Calculated properties

Compound	Space group	Method	Calculated band gap [eV]
La5PdSn2	I4/mmm	PBEsol+DMFT	0.00
In4P3As	Pmm2, #25	PBEsol	0.29